DFT results

Task: estimate the HSE06 on r2SCAN geometries result for a Ga atom (bonded to 4 O; 3.08 Å from the defect) at an O vacancy holding one H (charge +1; as H on metal; the missing O was bonded to 1 In and 2 Zn; nearest metals Zn at 1.8 Å, In at 2.2 Å, Zn at 2.9 Å, Ga at 3.1 Å and Ga at 3.2 Å) in a-InGaZnO4 at a low density of 5.24 g/cm³ (remark: such values missed their lab check; a learned potential made the glass).
Answer: quadrupole coupling C_Q of ⁷¹Ga 13.7 MHz